{"formula": "ordered In0.5Ga0.5P", "sg": "P3m1, trigonal", "case": "P3m1 order with 38% unlike pairs", "xc": "DFT-r2SCAN", "remark": "doubtful: it includes the strain energy of another functional's geometry", "E_f [eV per atom]": -0.4}